DFT results

[transition-state theory on r2SCAN+rVV10] amorphous TiO2 with 4.1 OH per nm², tricarbonyl(trimethylenemethane)ruthenium adsorbed on a full inhibitor layer of pyridine (bound by pyridine + H* → C5H6N*; 1.4 per nm²), 1.46 nm² cell, gas at 10 Pa (remark: not checked against measurements; one patch of a glass that a learned potential made; the reference layer relaxed to a lower form; with estimated vibrations): log10 of the equilibrium fractional coverage by the intact molecule, ignoring reactions (250 °C) = -7.3